hexagonal AgBaP (10-12) surface (space group P63/mmc, No. 194)
functional: DFT (r2SCAN)
surface energy: 0.65 J/m2

orthorhombic ThSi (space group Cmcm, No. 63)
functional: DFT (PBE)
magnetic moment: 0.00 μB/atom

rhombohedral ScBiO3 (space group R-3, No. 148)
functional: DFT (r2SCAN)
calculated least direct gap: 3.98 eV

tetragonal AcOCl (space group P4/nmm, No. 129)
functional: hybrid DFT (HSE06)
calculated band gap: 5.79 eV